{"formula": "hydroxylated wurtzite ZnO(0001), with 5.6 bridging OH per nm²", "case": "Si atom (bonded to 2 H and 2 I, and to O of the surface) of intact adsorbed SiH2I2, coverage 0.92 per nm²", "xc": "r²SCAN ΔSCF on r²SCAN+rVV10 geometries", "remark": "not checked against measurements; the slab has an unscreened polarization field; at best metastable, as a reacted form is lower; a bond of the surface opens", "binding-energy shift ΔEB of the Si 2p3/2 level from that of Si bound to 2 H and 2 I in gaseous SiH₂I₂ [eV]": -3.30, "Si 2p3/2 core-level shift in the initial-state approximation, referenced to Si with 2 H and 2 I bonded neighbours in gaseous SiH₂I₂ [eV]": -2.05, "Si 2p3/2 binding energy shift due to final-state effects (reference: Si attached to 2 H and 2 I in an isolated SiH₂I₂ molecule) [eV]": -1.25}
{"formula": "bare monoclinic HfO2(-111)", "case": "Si atom (in I3Si; bonded to 3 I, and to O of the surface) of reacted SiI4 (split into I3Si (on Hf and O) and I (on Hf)), coverage 0.76 per nm²", "xc": "HSE06 ΔSCF on r²SCAN+rVV10 geometries", "remark": "not checked against measurements; other products may be lower", "ΔEB(Si 2p3/2) relative to Si bound to 4 I in SiI₄(g) [eV]": -0.67}
{"formula": "α-cristobalite SiO2(101) with 4.9 single silanols per nm²", "case": "Si atom (in C4H13N2OSi; bonded to O and 2 N, and to O of the surface) of the adsorbed product of the step O-SiH(NMe2)2* + H2O2 → O-Si(NMe2)2(OH)* + H2O (earlier: SiH(NMe2)3 binds at O-H and loses NMe2 as HNMe2), coverage 0.61 per nm²", "xc": "HSE06 ΔSCF on r²SCAN+rVV10 geometries", "remark": "not checked against measurements; the product may have lower forms", "Si 2p3/2 core-level binding energy shift relative to Si bonded to H and 3 N in SiH(NMe2)3 vapor [eV]": 1.62}